How well do first-principles methods describe GeO2 (P41212)?

Lattice constant c. Calculations give 7.059 Å with LDA. Experiment gives 7.06 Å (α-cristobalite type).

Lattice constant a. Calculations give 4.842 Å with LDA. Measurements give 4.99 Å (α-cristobalite type).